Al on Ga's site next to a vacancy of Ga in beta-Ga2O3 (C2/m) (charge -1, spin 1, on the Ga site with 4 O at a mean 1.84 Å and the Ga site with 4 O at a mean 1.84 Å, about C2h symmetry, nucleus: Al with 6 O at 1.91 to 1.98 Å, part of the defect, 3.73 Å from the atom with the most spin) was studied in DD-PBE0 on HSE06 geometries (remark: the isotropic part lacks core polarization), where its isotropic ²⁷Al hyperfine coupling a equals -0.57 MHz and its axial ²⁷Al hyperfine coupling b (A∥ = a + 2b) equals 0.40 MHz. a slab model of the monoclinic Hf0.5Zr0.5O2 (011) surface (P21/c, free-standing, 8 cation layers) (strained +1.5% along both in-plane axes, Hf and Zr on alternating atomic planes, nothing adsorbed) was studied in r²SCAN+rVV10 (remark: not checked against measurements; the k-mesh can miss a band edge), where its ionisation energy (face with the higher vacuum level) equals 6.27 eV, its ionisation energy (face with the lower vacuum level) equals 6.24 eV, its electron affinity (face with the higher vacuum level) equals 2.18 eV, its electron affinity (face with the lower vacuum level) equals 2.14 eV and its calculated band gap (counting any surface states) equals 4.09 eV. Within ωB97X-D3(BJ), the transition state of the gas-phase abstraction Rh(EtCp)(chd) + H → Rh(cyclo[C(CH2CH2)CHCHCHCH])(chd) + H2 (doublet path; chd: 1,3-cyclohexadiene) is found to have a C-H distance (breaking bond) of 1.39 Å, a C-H Mayer bond order (breaking bond) of 0.44, a H-H distance (forming bond) of 0.93 Å and a H-H Mayer bond order (forming bond) of 0.55. The reaction [C4H9O3P]H* + HfI4 → [C4H9O3P]HfI3* + HI at a full inhibitor layer of butylphosphonic acid (bound by BuPO3H2 + OH* → PC4H10O3* + H2O; 3.4 per nm²), less one molecule per cell, on amorphous SiO2 with 4.1 OH per nm² (1.45 nm² cell, gas at 10 Pa) was studied in transition-state theory on r²SCAN+rVV10 (remark: not checked against measurements; a chelated product may be lower; from a constrained structure, not a true saddle; one patch of a glass that a learned potential made; the products lie above the transition state; the slab has a lower form; with estimated vibrations), where its log10 of the net rate per site in s⁻¹, ignoring competing reactions (150 °C) equals 3.3, its log10 of the net rate per site in s⁻¹, ignoring competing reactions (250 °C) equals 3.9 and its log10 of the net rate per site in s⁻¹, ignoring competing reactions (350 °C) equals 3.9. HF adsorbed on bare TiN(111), ending in Ti (coverage 1.08 per nm², intact) was studied in r²SCAN+rVV10 (remark: the slab's magnetism is unchecked; the slab's magnetism is probably much exaggerated; at best metastable, as a reacted form is lower in r2SCAN+rVV10), where its shortest bond from adsorbate F to surface Ti equals 2.19 Å and its largest change in F-H bond length on adsorption equals 0.085 Å. Within G₀W₀@r²SCAN + r²SCAN relaxation energies, B_i in GaN (remark: a lower state may be missing; a charge may not be stable; the host's gap may be too narrow; not converged with the cell's size; not checked against measurements) is found to have a transition level above valence band (0/-1) of 3.28 eV. Within DFT-r2SCAN, the Al adatom on fcc Al(100) (unreconstructed surface, larger 175-site supercell) (remark: not checked against measurements) is found to have a formation energy (against the bulk) of 0.53 eV. Within r²SCAN+rVV10//rev-vdW-DF2, Hf(HBr)(NH2)Br on the Hf/N-terminated (100) surface of HfN (remark: the same calculation in rev-vdW-DF2 missed its lab check; the program warned about an electronic state) is found to have a formation energy (against Hf(s), HBr(g), NH3(g) and H2(g)) of -4.31 eV. Within DFT-HSE06, V_O in hafnon (HfO4Si) (charge +1, spin 1/2, about Cs symmetry, nucleus: O with 1 Si at 1.63 Å and 2 Hf at 2.14 to 2.22 Å, 3.47 Å from the atom with the most spin, mean of 2 alike) (remark: this charge is never the stable one) is found to have an isotropic ¹⁷O hyperfine coupling a of -6.07 MHz, an axial ¹⁷O hyperfine coupling b (A∥ = a + 2b) of -2.56 MHz, a quadrupole coupling eQVzz/h of ¹⁷O of -2.49 MHz, a field-gradient asymmetry η of 0.79, a net spin on the atom (in its Voronoi cell) of 0.026 electrons and a net s spin on the atom (in its PAW sphere) of 0.001 electrons. Within harmonic transition-state theory on rev-vdW-DF2, the elementary step HCOOH* + Br* → HCOO* + HBr* on Mo(321) (remark: this method missed its lab check on barriers) is found to have a log10 of the forward rate constant in s⁻¹ (200 °C, per site at unit coverages) of -0.9, a log10 of the forward rate constant in s⁻¹ (300 °C, per site at unit coverages) of 1.7, a log10 of the forward rate constant in s⁻¹ (400 °C, per site at unit coverages) of 3.5 and a log10 of the backward rate constant in s⁻¹ (300 °C, per site at unit coverages) of 11.6. SiF/PtSi(011), Si-terminated (axes b < a < c) (supercell area of 1.58 nm²) was studied in r²SCAN+rVV10//rev-vdW-DF2 (remark: not checked against measurements), where its mean formation energy per adsorbate (0.6 per nm², against HF(g), SiH4(g) and H2(g)) equals -1.48 eV, its mean formation energy per adsorbate (2.5 per nm², against HF(g), SiH4(g) and H2(g)) equals -1.64 eV, its mean formation energy per adsorbate (7.6 per nm², against HF(g), SiH4(g) and H2(g)) equals -1.61 eV, its mean formation energy per adsorbate (10.1 per nm², against HF(g), SiH4(g) and H2(g)) equals -1.51 eV, its mean formation energy per adsorbate (11.4 per nm², against HF(g), SiH4(g) and H2(g)) equals -1.37 eV and its mean formation energy per adsorbate (12.0 per nm², against HF(g), SiH4(g) and H2(g)) equals -1.29 eV. the aqueous cleavage of the Ga-N bond of [Ga(OH)3-NH2]⁻ (a cluster model of GaN in an alkali) by HF with H3O⁺ (3 more waters included explicitly, 1 mol dm⁻³ etchant with its components already associated, metal first takes up the new ligand) was studied in ωB97M-V/SMD//B3LYP-D4 (remark: this method missed its lab check; the metal has fewer neighbors than in many solids, so may react far more easily than its film; the metal may hold too few waters; ωB97M-V's barriers on metals are below measured ones), where its Gibbs energy barrier at 25 °C (largest rise from the reactants or any minimum reached first) equals 35.0 kJ/mol and its log10 of the Eyring rate per bond in s⁻¹ (25 °C, 1 mol/L of preassociated etchant) equals 6.7. Within harmonic transition-state theory on RPBE//rev-vdW-DF2, the reaction Al(N(CH3)2)3* → Al(N(CH3)2)2* + N(CH3)2* on Al-terminated θ-CuAl2(001) is found to have a log10 of the forward rate constant in s⁻¹ (200 °C) of 7.3, a log10 of the forward rate constant in s⁻¹ (300 °C) of 8.4, a log10 of the forward rate constant in s⁻¹ (400 °C) of 9.1, a log10 of the backward rate constant in s⁻¹ (300 °C, per site at unit coverages) of 8.7 and a log10 of the reaction probability per collision from the gas (300 °C) of -2.0. CH3 adsorbed on the Ir(111) surface was studied in r²SCAN+rVV10//rev-vdW-DF2 (remark: the same calculation in rev-vdW-DF2 missed its lab check), where its adsorption energy (negative if bound) equals -2.16 eV and its formation energy (against CH4(g) and H2(g)) equals 0.19 eV. the reaction SiH4* + I* → SiH3* + HI* on Si-terminated TaSi2(10-12) was studied in harmonic transition-state theory on rev-vdW-DF2 (remark: this method missed its lab check on barriers; the surface itself rearranges; the barrier may be far too high, as the path may not begin at the reactant's lowest pose), where its log10 of the forward rate constant in s⁻¹ (200 °C, per site at unit coverages) equals -1.9, its log10 of the forward rate constant in s⁻¹ (300 °C, per site at unit coverages) equals 0.9 and its log10 of the forward rate constant in s⁻¹ (400 °C, per site at unit coverages) equals 2.9. Within ωB97X-D3(BJ), the transition state of the gas-phase silylation SiH2Cl2 + SiH2Cl2 → SiH2ClSiHCl2 + HCl (on the singlet surface) is found to have a H-Cl distance (forming bond) of 1.68 Å and a H-Cl Mayer bond order (forming bond) of 0.31. A Cl atom (in ClHSi; bonded to Si, and to Ru of the surface) of reacted SiH3Cl (split into ClHSi (on O and Ru) and 2 × H (on Ru)) on O-precovered Ru(0001) (0.25 ML, hcp sites, 2×2) (adsorption density 0.99 nm⁻²) was studied in PBEsol ΔSCF on r²SCAN+rVV10 geometries (remark: its lab check passed, but had no case like this; other products may be lower), where its core-level Cl 2p3/2 binding energy (from the Fermi level, calibrated to one measured line) equals 198.99 eV. A C atom (in C6H18N3Sn; bonded to 3 H and N; one of 6 alike) of the adsorbed product of the step Si-H* + Sn(NMe2)4 → Si-Sn(NMe2)3* + HNMe2 on Si(100)-(2×1), with one H on each dimer atom (coverage 0.85 per nm²) was studied in PBEsol ΔSCF on r²SCAN+rVV10 geometries (remark: its lab check passed, but had no case like this; the product may have lower forms), where its core-level C 1s binding energy (from the vacuum level of the adsorbate-free surface, calibrated to one measured line) equals 289.83 eV. Within r²SCAN + a Boltzmann size-effect model, SrCu2Ga (R-3m) ((10-11) top surface, current in that plane and perpendicular to [-12-10], single crystal with fully diffuse surfaces) (remark: not checked against measurements; its bulk resistivity comes from a calculation that missed its lab check) is found to have a square-wire resistivity at 295 K (5 nm wide) of 221 μΩ cm, a square-wire resistivity at 295 K (10 nm wide) of 151 μΩ cm and a square-wire resistivity at 295 K (20 nm wide) of 114 μΩ cm. An O atom (bonded to 1 In, 1 Ga and 1 Zn; 3.73 Å from the defect) at an O vacancy (charge 0; the missing O was bonded to 1 In and 3 Zn; nearest metals In at 1.5 Å, Zn at 2.0 Å, Zn at 2.1 Å, Zn at 2.2 Å and Ga at 3.9 Å) in a-InGaZnO4 was studied in LAK on r²SCAN geometries (remark: such values missed their lab check; a learned potential made the glass), where its quadrupole coupling C_Q of ¹⁷O equals 3.23 MHz. interstitial O in a stack of amorphous HfO2 between TiN(001) electrodes (1.9 Å from the electrode's outer plane at interface 2, 8.6×10¹³ per cm²) was studied in DFT-HSE06 (remark: one site in one model; the defect moves or rebonds away from this site), where its number of Bader electrons that the electrode gains from the defect equals -0.86 and its Bader charge of the O atom equals -1.32 e. Within r²SCAN+rVV10, Pca2₁ Hf0.5Zr0.5O2 with 18.8% Bi on cation sites, compensated by vacancies on 4.69% of O sites (fully relaxed (zero stress), one Hf13Zr13Bi6O61 SQS realization, single ferroelectric domain, Voigt axes 1 ∥ long lattice vector and 3 ∥ P counted from fluorite) is found to have a clamped-ion piezoelectric constant e33 of 0.50 C/m², an internal-strain part of the piezoelectric constant e33 of -0.65 C/m² and a clamped-ion elastic constant C33 of 386 GPa. An O atom (bonded to 3 In and 1 Zn; 3.17 Å from the defect) at an O vacancy holding one H (charge -1; as H on metal; the missing O was bonded to 3 In and 1 Ga; nearest metals Ga at 1.7 Å, In at 2.4 Å, In at 2.6 Å, In at 2.9 Å and In at 3.4 Å) in amorphous indium gallium zinc oxide with an atomic ratio of In:Ga:Zn = 3:1:1 was studied in LAK on r²SCAN geometries (remark: such values missed their lab check; a learned potential made the glass; it may ionize in a larger cell; metals trap two of the electrons, and in HSE06 such forms are almost never as stable as charge +1; includes a lasting rearrangement of the glass), where its quadrupole coupling C_Q of ¹⁷O equals 1.35 MHz. Within binary-encounter-Bethe (BEB) theory on Hartree-Fock orbitals with an ωB97M-V threshold, gaseous TeBr(NH2) (name: amidobromotellurium) (remark: not checked against measurements) is found to have a peak total electron-impact ionization cross section of 11.5 Å² and an electron energy at the peak of the ionization cross section of 61 eV.